First-principles data

Q: What does r2SCAN meta-GGA give for Zr3Ti3Ir2 (R32)?
A: The E_form is -0.51 eV per atom.